Q: What does PBEsol give for Au substituting for Cu in stannite Cu2CdSnS4 [I-42m] (1 in 8)?
A: The substitution energy is 0.9 eV.

Task: estimate the HSE06 result for a Co-on-Pd substitution (CoPd) in tetragonal Ti-Pd compound TiPd [No. 123] (1 in 16) (remark: doubtful: it includes the strain energy of another functional's geometry).
Answer: substitution energy 1.4 eV

Q: What does HSE06 give for an Au-on-Pt substitution (AuPt) (site 1 of 3) in orthorhombic Pt-Al compound Pt<sub>5</sub>Al [No. 65] (1 in 30) (remark: doubtful: it includes the strain energy of another functional's geometry)?
A: The substitution energy is 0.7 eV.

Q: What does HSE06 give for a Sb-on-Zn substitution (SbZn) in chalcopyrite zinc silicon arsenide [No. 122] (1 in 16) (remark: doubtful)?
A: The substitution energy is 3.7 eV.

Task: estimate the PBEsol result for Cl substituting for B in Nb3Ru5B2 [P4/mbm] (1 in 8).
Answer: substitution energy 5.1 eV

Task: estimate the r²SCAN+rVV10 result for Zr substituting for Al in Fe3Al [Fm-3m] (1 in 8).
Answer: substitution energy 0.9 eV

Task: estimate the PBEsol result for a Lu-on-Y substitution (LuY) (6-fold site) in orthorhombic yttrium ruthenium oxide Y<sub>3</sub>RuO<sub>7</sub> [No. 20] (1 in 12) (remark: not the ground state).
Answer: substitution energy 0.4 eV

Q: What does r²SCAN+rVV10 give for Pt substituting for Ni in La2YNi [P4mm] (1 in 8)?
A: The substitution energy is -1.9 eV.

Task: estimate the MS-B86bl result for a Sb-on-S substitution (SbS) (site 3 of 5) in monoclinic hafnium niobium sulfide Hf<sub>4</sub>NbS<sub>10</sub> [No. 12] (1 in 30) (remark: doubtful: it includes the strain energy of another functional's geometry).
Answer: substitution energy 2.1 eV

Q: What does OFR2 give for a Hg-on-Zn substitution (HgZn) (site 2 of 2) in hexagonal Sr-Pd-Zn compound Sr<sub>4</sub>Pd<sub>5</sub>Zn<sub>3</sub> [No. 187] (1 in 9) (remark: doubtful: it includes the strain energy of another functional's geometry)?
A: The substitution energy is -0.1 eV.

Task: estimate the r2SCAN result for a Ru-on-Ir substitution (RuIr) in cubic Ti-Ir-Co-Al compound TiIrCoAl [No. 216] (1 in 8).
Answer: substitution energy 0.7 eV

Q: What does WC give for C substituting for N (site 1 of 4) in GaAl4BN6 [P3] (1 in 18) (remark: doubtful: it includes the strain energy of another functional's geometry)?
A: The substitution energy is 4.8 eV.

Q: What does PBEsol give for a Cu-on-Ni substitution (CuNi) (next to 4 Fe, 4 Ni and 4 Pt) in tetragonal Fe-Co-Pt-Ni compound Fe<sub>3</sub>CoPtNi<sub>3</sub> [No. 99] (1 in 12)?
A: The substitution energy is 0.2 eV.

Q: What does r2SCAN give for a Hf-on-Mg substitution (HfMg) in antifluorite magnesium germanide (1 in 16)?
A: The substitution energy is 1.1 eV.

Task: estimate the r²SCAN+SOC result for a Br-for-S substitution (BrS) in monoclinic HfTaS2Se2 [C2/m, No. 12] (1 of 12 replaced) (remark: doubtful: it includes the strain energy of another functional's geometry).
Answer: substitution energy -0.2 eV

Task: estimate the PET-MAD-S 1.6 (machine-learned potential) result for a P-on-S substitution (PS) (site 1 of 2) in tetragonal Y<sub>4</sub>CS<sub>3</sub> [No. 139] (1 in 12).
Answer: substitution energy 1.1 eV

Q: What does PBEsol give for a Cl-on-O substitution (ClO) in orthorhombic lanthanum tin oxide La<sub>5</sub>Sn<sub>3</sub>O [No. 69] (1 in 4)?
A: The substitution energy is 3.2 eV.

Q: What does rSCAN give for a Mn-on-Mo substitution (MnMo) in cubic Ta-W-Mo compound Ta<sub>2</sub>WMo [No. 225] (1 in 8) (remark: doubtful: it includes the strain energy of another functional's geometry)?
A: The substitution energy is 0.5 eV.

Q: What does r²SCAN+D4 give for a P-on-B substitution (PB) in hexagonal aluminum diboride [No. 191] (1 in 48) (remark: doubtful)?
A: The substitution energy is 3.0 eV.

Task: estimate the PBEsol result for a Si-on-N substitution (SiN) in pyrite-type GeN<sub>2</sub> (1 in 16).
Answer: substitution energy 4.0 eV

Task: estimate the HSE06 result for a Sr-on-Ba substitution (SrBa) (10-fold site) in monoclinic BaHBr<sub>2</sub> [No. 10] (1 in 8).
Answer: substitution energy 0.5 eV

Task: estimate the r²SCAN+D3(BJ)-ATM result for Sn substituting for Ga (site 1 of 2) in ZnGa4GeN6 [Cm] (1 in 12).
Answer: substitution energy 3.1 eV

Task: estimate the LDA result for an In-on-Sn substitution (InSn) (site 1 of 2) in monoclinic cadmium tin mercury telluride Cd<sub>3</sub>Sn<sub>4</sub>HgTe<sub>8</sub> [No. 12] (1 in 8) (remark: doubtful: it includes the strain energy of another functional's geometry).
Answer: substitution energy -0.3 eV

Q: What does PET-OMat-S (machine-learned potential) give for a Cl-on-Se substitution (ClSe) (next to 3 W) in orthorhombic TaW<sub>3</sub>S<sub>4</sub>Se<sub>4</sub> [No. 25] (1 in 8) (remark: doubtful: it includes the strain energy of another functional's geometry)?
A: The substitution energy is 0.5 eV.